Calculated properties

HSE06-D3(BJ)//r²SCAN+rVV10 run on bare Si(001)-2×1 surface, neutral C atom on Si's site, lateral cell area of 2.36 nm² (remark: r2SCAN+rVV10 missed its lab check) finished: segregation energy from the ninth to the top atomic layer, negative if favourable = -0.78 eV, ΔE(9→2), negative when favorable = -0.12 eV, E_seg, 9th → 3rd layer, between dimer rows (negative if favorable) = 0.44 eV, energy change on moving the atom from the ninth to the third layer, beneath a dimer row = -0.61 eV, segregation energy from layer 9 to layer 4 (between dimer rows), negative if favorable = 0.33 eV, E_seg(9→4), site below a dimer row, negative = favourable = -0.68 eV